Simulation summary

compound, case, method, remark, result
amorphous Ga-Zn oxide (Ga:Zn = 1:5), "O atom (bonded to 4 Zn at 1.92 to 2.08 Å), defect-free, quenched sample 5", r2SCAN with semicore states, such values missed their lab check; a learned potential made the glass, ¹⁷O C_Q 2.30 MHz
a-In–Ga–Zn–O with cation ratio In:Ga:Zn = 2:1:2, "O atom (bonded to 3 In and 1 Zn; 2.97 Å from the defect) at interstitial H (charge +1; as a hydroxyl; nearest metals Zn at 2.4 Å, Zn at 2.4 Å, In at 2.5 Å, In at 2.6 Å and Ga at 2.7 Å)", HSE06 on r2SCAN geometries, "such values missed their lab check; a learned potential made the glass; the sign means little, as η is near 1", ¹⁷O C_Q 1.45 MHz
am-Ga2O3, "O atom (bonded to 3 Ga; 3.50 Å from the defect) at an O vacancy with one H 2.6 Å away (charge -1; as H on metal; the missing O was bonded to 4 Ga; the metals nearest to the vacant site are Ga at 1.5 Å, Ga at 1.8 Å, Ga at 2.3 Å, Ga at 2.3 Å and Ga at 3.3 Å)", HSE06 on r2SCAN geometries, such values missed their lab check; a learned potential made the glass; metals trap two of the electrons, ¹⁷O C_Q 7.27 MHz
a-In–Ga–Zn–O with cation ratio In:Ga:Zn = 10:1:1, "O atom (bonded to 3 In; 2.74 Å from the defect) at an O vacancy holding two H (charge +2; as one H on metal and a hydroxyl; the missing O was bonded to 2 In and 1 Ga; nearest metals Ga at 1.8 Å, In at 2.0 Å, In at 2.3 Å, In at 3.2 Å and In at 3.5 Å)", LAK on r2SCAN geometries, such values missed their lab check; a learned potential made the glass, ¹⁷O C_Q 3.83 MHz
amorphous indium-zinc oxide (1:3 In:Zn), "O atom (bonded to 1 In and 3 Zn at 1.96 to 2.10 Å), defect-free, melt-quenched sample 5", LAK on r2SCAN geometries, such values missed their lab check; a learned potential made the glass, ¹⁷O C_Q 3.00 MHz
amorphous indium-gallium oxide (1:2 In:Ga), "O atom (of a hydroxyl; neighbours Ga at 1.86 Å (which has 4 O), Ga at 1.90 Å (4 O); H at 0.999 Å; 1.0 Å from the defect) at interstitial H (charge -1; as a hydroxyl; nearest metals Ga at 2.4 Å, Ga at 2.5 Å, Ga at 2.5 Å, In at 2.9 Å and Ga at 3.2 Å)", HSE06 on r2SCAN geometries, "such values missed their lab check; a learned potential made the glass; metals trap two of the electrons, and in HSE06 such forms are almost never as stable as charge +1", ¹⁷O C_Q 6.64 MHz; EFG tensor asymmetry 0.46
amorphous In-Ga-Zn oxide (In:Ga:Zn = 3:1:2), "O atom (bonded to 4 In; 2.95 Å from the defect) at an O vacancy (charge +2; the missing O was bonded to 2 In, 1 Ga and 1 Zn; nearest metals In at 2.0 Å, Ga at 2.1 Å, In at 2.6 Å, Zn at 2.8 Å and Zn at 3.2 Å)", r2SCAN, such values missed their lab check; a learned potential made the glass; includes a lasting rearrangement of the glass, ¹⁷O C_Q 3.08 MHz; EFG tensor asymmetry 0.71
amorphous indium-zinc oxide (1:2 In:Zn), "O atom (neighbours Zn at 1.93 Å (which has 4 O), Zn at 1.96 Å (4 O), In at 2.16 Å (6 O), Zn at 2.28 Å (5 O); 3.98 Å from the defect) at an O vacancy (charge 0; the missing O was bonded to 1 In and 3 Zn; nearest metals Zn at 1.5 Å, Zn at 1.7 Å, Zn at 1.8 Å, In at 2.8 Å and In at 2.9 Å)", r2SCAN, such values missed their lab check; a learned potential made the glass, ¹⁷O C_Q 1.94 MHz; EFG tensor asymmetry 0.24
a-In–Ga–Zn–O with cation ratio In:Ga:Zn = 2:3:1, "O atom (bonded to 1 In, 1 Ga and 1 Zn at 1.82 to 2.10 Å), defect-free, melt-quenched sample 5", LAK on r2SCAN geometries, such values missed their lab check; a learned potential made the glass, ¹⁷O C_Q 3.93 MHz
a-In–Ga–Zn–O with cation ratio In:Ga:Zn = 1:1:4, "O atom (bonded to 4 Zn at 1.93 to 2.01 Å), defect-free, melt-quenched sample 5", LAK on r2SCAN geometries, such values missed their lab check; a learned potential made the glass, ¹⁷O C_Q 2.73 MHz
amorphous indium-gallium oxide (2:1 In:Ga), "O atom (of a hydroxyl; neighbours In at 2.23 Å (which has 6 O), In at 2.26 Å (5 O); H at 0.971 Å; 0.97 Å from the defect) at interstitial H (charge +1; as a hydroxyl; nearest metals In at 2.6 Å, In at 2.6 Å, In at 2.8 Å, Ga at 2.8 Å and Ga at 3.0 Å)", HSE06 on r2SCAN geometries, "such values missed their lab check; a learned potential made the glass; the sign means little, as η is near 1", ¹⁷O C_Q 7.01 MHz; EFG tensor asymmetry 0.72
amorphous Ga-Zn oxide (Ga:Zn = 1:2), "O atom (bonded to 2 Ga and 1 Zn at 1.85 to 1.90 Å), defect-free, quenched sample 4", r2SCAN with semicore states, such values missed their lab check; a learned potential made the glass, ¹⁷O C_Q 5.76 MHz
amorphous indium-zinc oxide (2:1 In:Zn), "O atom (bonded to 4 In and 1 Zn; to 4 In without the defect; 3.98 Å from the defect) at interstitial H (charge -1; as a hydroxyl; nearest metals Zn at 2.5 Å, Zn at 2.7 Å, In at 2.7 Å, In at 3.0 Å and In at 3.0 Å)", LAK on r2SCAN geometries, "such values missed their lab check; a learned potential made the glass; the structure isn't a minimum in HSE06; it may ionize in a larger cell; metals trap two of the electrons, and in HSE06 such forms are almost never as stable as charge +1; includes a lasting rearrangement of the glass", ¹⁷O C_Q 1.43 MHz
a-In–Ga–Zn–O with cation ratio In:Ga:Zn = 1:2:1, "O atom (bonded to 2 In and 2 Ga; 3.77 Å from the defect) at interstitial H (charge -1; as a hydroxyl; nearest metals Zn at 2.3 Å, Zn at 2.4 Å, Zn at 2.6 Å, Ga at 2.8 Å and Ga at 3.5 Å)", LAK on r2SCAN geometries, "such values missed their lab check; a learned potential made the glass; metals trap two of the electrons, and in HSE06 such forms are almost never as stable as charge +1; includes a lasting rearrangement of the glass", ¹⁷O C_Q 2.58 MHz
amorphous indium-zinc oxide (5:1 In:Zn), "O atom (bonded to 2 In and 3 Zn at 1.97 to 2.61 Å), defect-free, melt-quenched sample 5", LAK on r2SCAN geometries, such values missed their lab check; a learned potential made the glass, ¹⁷O C_Q 1.22 MHz
a-In–Ga–Zn–O with cation ratio In:Ga:Zn = 1:4:1, "O atom (neighbours Ga at 1.85 Å (which has 4 O), Ga at 1.87 Å (4 O), In at 2.28 Å (6 O); 2.49 Å from the defect) at an O vacancy (charge 0; the missing O was bonded to 2 Ga and 1 Zn; nearest metals Ga at 1.6 Å, Zn at 1.7 Å, Ga at 2.2 Å, Ga at 2.6 Å and In at 3.3 Å)", LAK on r2SCAN geometries, "such values missed their lab check; a learned potential made the glass; the sign means little, as η is near 1", ¹⁷O C_Q 3.75 MHz; EFG tensor asymmetry 0.91
a-In–Ga–Zn–O with cation ratio In:Ga:Zn = 3:1:1, "O atom (bonded to 4 In; 2.64 Å from the defect) at interstitial H (charge -1; as H on metal; nearest metals In at 1.7 Å, Ga at 2.4 Å, Ga at 2.9 Å, In at 2.9 Å and In at 3.2 Å)", r2SCAN, such values missed their lab check; a learned potential made the glass; usually not the lowest form at this charge, ¹⁷O C_Q -2.83 MHz; EFG tensor asymmetry 0.70
amorphous indium-gallium oxide (1:5 In:Ga), "O atom (bonded to 3 Ga; 3.26 Å from the defect) at an O vacancy with two H 4.2 and 7.2 Å away (charge +2; as one H on metal and a hydroxyl; the missing O was bonded to 3 Ga; the metals nearest to the vacant site are Ga at 1.9 Å, Ga at 2.2 Å, Ga at 2.3 Å, Ga at 3.0 Å and Ga at 3.0 Å)", HSE06 on r2SCAN geometries, such values missed their lab check; a learned potential made the glass, ¹⁷O C_Q 5.37 MHz
a-In–Ga–Zn–O with cation ratio In:Ga:Zn = 3:2:1, "O atom (bonded to 2 In and 1 Ga; to 2 In and 2 Ga without the defect; 3.62 Å from the defect) at interstitial H (charge -1; as a hydroxyl; nearest metals Ga at 2.3 Å, In at 2.3 Å, In at 2.6 Å, In at 2.9 Å and Ga at 2.9 Å)", LAK on r2SCAN geometries, "such values missed their lab check; a learned potential made the glass; it may ionize in a larger cell; metals trap two of the electrons, and in HSE06 such forms are almost never as stable as charge +1", ¹⁷O C_Q 2.49 MHz
amorphous Ga-Zn oxide (Ga:Zn = 5:1), "O atom (bonded to 3 Ga at 1.81 to 1.94 Å), defect-free, quenched sample 5", LAK on r2SCAN geometries, such values missed their lab check; a learned potential made the glass, ¹⁷O C_Q 4.72 MHz
a-In–Ga–Zn–O with cation ratio In:Ga:Zn = 2:1:1, "O atom (bonded to 2 In and 2 Ga; 3.64 Å from the defect) at an O vacancy holding one H (charge -1; as H on metal; the missing O was bonded to 2 In and 1 Ga; nearest metals In at 2.0 Å, In at 2.1 Å, Ga at 2.1 Å, Zn at 2.7 Å and Zn at 3.2 Å)", LAK on r2SCAN geometries, "such values missed their lab check; a learned potential made the glass; it may ionize in a larger cell; metals trap two of the electrons, and in HSE06 such forms are almost never as stable as charge +1", ¹⁷O C_Q -2.71 MHz
amorphous gallium-zinc oxide (1:1 Ga:Zn), "O atom (bonded to 2 Ga and 1 Zn; 3.36 Å from the defect) at an O vacancy (charge 0; the missing O was bonded to 4 Zn; nearest metals Zn at 1.8 Å, Zn at 1.8 Å, Zn at 1.9 Å, Zn at 3.0 Å and Ga at 3.3 Å)", LAK on r2SCAN geometries, such values missed their lab check; a learned potential made the glass, ¹⁷O C_Q 4.20 MHz
a-In–Ga–Zn–O with cation ratio In:Ga:Zn = 2:1:3, "O atom (bonded to 2 In and 2 Zn at 1.97 to 2.19 Å), defect-free, melt-quenched sample 6", r2SCAN with semicore states, such values missed their lab check; a learned potential made the glass, ¹⁷O C_Q 3.72 MHz
amorphous indium-gallium oxide (3:1 In:Ga), "O atom (bonded to 2 In and 1 Ga at 1.87 to 2.11 Å), defect-free, melt-quenched sample 6", r2SCAN with semicore states, such values missed their lab check; a learned potential made the glass, ¹⁷O C_Q 3.48 MHz